Formula, Space group, Method, Result
RbAg₂IrCl₆, R3̄, r2SCAN+rVV10, field gradient Vzz (Ir) 0.66 ×10²¹ V/m²; field gradient's asymmetry (Ir) 0.00; quadrupole coupling size (Ir) 13.0 MHz; highest NQR line (Ir) 6.48 MHz
Fe₃Pd₂Pt, Cmmm, r²SCAN, field gradient Vzz (Pt) 4.24 ×10²¹ V/m²; field gradient's asymmetry (Pt) 0.24
AuSiTe, C2/m, r2SCAN+rVV10, field gradient Vzz (Au) -29.2 ×10²¹ V/m²; field gradient's asymmetry (Au) 0.95; quadrupole coupling size (Au) 386 MHz; highest NQR line (Au) 220 MHz
WMoPt₃, C2/m, r²SCAN, field gradient Vzz (Mo) 1.58 ×10²¹ V/m²; quadrupole coupling size (Mo) 0.840 MHz; highest NQR line (Mo) 0.249 MHz
BaYAuTe₃, Cmcm, r2SCAN+rVV10, field gradient Vzz (Au) 4.64 ×10²¹ V/m²; field gradient's asymmetry (Au) 0.88; quadrupole coupling size (Au) 61.3 MHz; highest NQR line (Au) 34.4 MHz
CsNaOsO₄, I4̄, r²SCAN, field gradient Vzz (Os) 19.7 ×10²¹ V/m²; field gradient's asymmetry (Os) 0.00; quadrupole coupling size (Os) 409 MHz; highest NQR line (Os) 205 MHz
La₂IrPdGe₄, Amm2, r²SCAN, field gradient Vzz (Ir) 4.23 ×10²¹ V/m²; field gradient's asymmetry (Ir) 0.69; quadrupole coupling size (Ir) 83.4 MHz; highest NQR line (Ir) 44.9 MHz
MoNiPt₆, P4/mmm, r²SCAN, field gradient Vzz (Mo) 0.96 ×10²¹ V/m²; quadrupole coupling size (Mo) 0.508 MHz; highest NQR line (Mo) 0.152 MHz
ScHfAu, C2/m, r²SCAN, field gradient Vzz (Hf) 15.3 ×10²¹ V/m²
Sc₂Au₂Zn₁₅, R3̄m, r²SCAN, field gradient Vzz (Au) 2.76 ×10²¹ V/m²; field gradient's asymmetry (Au) 0.00
VPd5Au2, I4/mmm, r²SCAN, field gradient Vzz (Au) 2.48 ×10²¹ V/m²; field gradient's asymmetry (Au) 0.01
Li₃OsCl₈, C222, r²SCAN, field gradient Vzz (Os) -9.94 ×10²¹ V/m²; field gradient's asymmetry (Os) 0.13; quadrupole coupling size (Os) 207 MHz; highest NQR line (Os) 104 MHz
ScCoIrB₂, I4̄m2, r²SCAN, field gradient Vzz (Ir) 21.5 ×10²¹ V/m²; field gradient's asymmetry (Ir) 0.00; quadrupole coupling size (Ir) 425 MHz; highest NQR line (Ir) 212 MHz
Ca₂RhAu, P4/mmm, r²SCAN, field gradient Vzz (Au) -5.25 ×10²¹ V/m²; field gradient's asymmetry (Au) 0.00; quadrupole coupling size (Au) 69.4 MHz; highest NQR line (Au) 34.7 MHz
Ca₃Ir₂Zn₃, Pnma, r²SCAN, field gradient Vzz (Ir) 10.2 ×10²¹ V/m²; field gradient's asymmetry (Ir) 0.98; quadrupole coupling size (Ir) 202 MHz; highest NQR line (Ir) 116 MHz
RhPdPt₂, R3̄m, r²SCAN, field gradient Vzz (Pt) 2.54 ×10²¹ V/m²; field gradient's asymmetry (Pt) 0.00